Crystal & Space group & Functional & Remark & Result \\
\hline
AgGaGeSe4 & No. 82 & r²SCAN & without LO-TO splitting & highest zone-center phonon 277 cm-1 \\
LaNi5H3 & No. 183 & r²SCAN & - & density 7.60 g/cm³; energy above competing phases 120 meV/atom; cohesive energy 4.00 eV/atom; states at Fermi level 0.59 per eV per atom \\
KAg3O2 & No. 72 & r²SCAN & - & density 6.03 g/cm³; cohesive energy 3.03 eV/atom \\
chalcopyrite CdSiAs2 & I-42d & an optimally tuned hybrid (PBE-based, with a spin-orbit correction) & - & computed excess of the least direct gap over the band gap, by the optimally tuned hybrid 0.00 eV \\
NbNiB & Cmcm & r²SCAN & - & resistivity at 300 K of a square wire 8 nm wide in r2SCAN 33.6 μΩ cm \\
Ti3Nb2Si3C & No. 193 & GGA-PBEsol & - & mean linear thermal expansion at 300 K in the full quasi-harmonic approximation by PBEsol 7.1 10⁻⁶/K; share of the other modes' expansion at 300 K that stiffening modes cancel, by PBEsol 0.0 % \\
As2Kr & P63/mmc & r2SCAN+D4 & - & holes' least distance to the next band, among the states near their edge 0.01 eV; hole mass in the lightest direction 0.75 mₑ; hole mass in the heaviest direction 4.44 mₑ; holes' distance to the next band at their edge 0.35 eV; mean electron mass within the layers 0.24 mₑ \\
SrHgO2 & R-3m & HSE & without LO-TO splitting & highest zone-center phonon 667 cm-1 \\